Calculated properties

## Li7Cu (Cmmm)
HISS results
calculated band-gap energy: 0.00 eV

## β-acetonitrile (C2H3N) (Cmc21), under 1 GPa
PBEsol+D3(BJ) results
calculated band-gap energy: 5.60 eV